DFT results

| compound | case | theory | remark | result |
|---|---|---|---|---|
| NH2-functionalized (101) face of α-cristobalite SiO2 (4.9 groups/nm²) | band of the rock of NH2 bonded to Si (2 modes per cell) at the reacting site after the step N-H* + Hf(NEtMe)4 → N-Hf(NEtMe)3* + HNEtMe, supercell cross-section 1.6 nm² | GGA-PBEsol | not checked against measurements; one of several forms of this termination; the product may have lower forms; rough, from few k-points | IR intensity per cell summed over both in-plane directions 280 km/mol |
| Si(001)-2×1 surface without adsorbates | band of the scissor of PH2 bonded to Ge (one mode per cell) at the reacting site after the step PH3(g) → PH2* + H* (at the two atoms of one dimer (bare Ge and bare Ge)), supercell cross-section 2.4 nm² | rev-vdW-DF2 | not checked against measurements; the product may have lower forms | infrared intensity I⊥ (per cell, field perpendicular to the surface plane) 0.7 km/mol |
| NH2/NH-terminated β-Si3N4(0001) (6.0 NH2 nm⁻², 6.0 NH nm⁻²) | band of the C-H stretch of CH bonded to two C and Hf (8 modes per cell) at the reacting site after the step N-H* + Hf(MeCp)2Me(OMe) → N-Hf(MeCp)2(OMe)* + CH4, supercell cross-section 1.5 nm² | GGA-PBEsol | not checked against measurements; the product may have lower forms; rough, from few k-points | IR intensity per cell summed over both in-plane directions 77 km/mol |